DFT results

rev-vdW-DF2 run on Ir(111) with adsorbed IrF6 finished: shortest F-Ir distance (adsorbate F, surface Ir) = 2.14 Å, max. Ir-F bond length (adsorbate) = 2.00 Å
RPBE run on atomic F adsorbed on bare IrO2(110), coverage 0.83 per nm² (remark: the thin slab distorts) finished: shortest adsorbate–surface F–Ir distance = 1.93 Å